{"compound": "Co3La4", "space_group": "R-3m", "method": "DFT-r2SCAN", "La 5d projected DOS at the Fermi level (states/eV per La atom)": 0.27, "La 4f projected DOS at the Fermi level (states/eV per La atom)": 0.043, "Co 3d projected DOS at the Fermi level (states/eV per Co atom)": 0.24}